DFT results

According to LAK on r2SCAN geometries, an O atom (bonded to 2 Ga and 1 Zn at 1.84 to 2.00 Å) in low-density a-InGaZnO4 model with ρ = 4.75 g·cm⁻³ (defect-free, quenched sample 1) (remark: such values missed their lab check; a learned potential made the glass) has a ¹⁷O C_Q of -4.37 MHz.